DFT results

CsKSiF2Br2Cl2 [F222]; DFT-HSE06; E_mix (ref. Cs2SiF2Br2Cl2 and K2SiF2Br2Cl2, both Fmmm): 10.41 meV per atom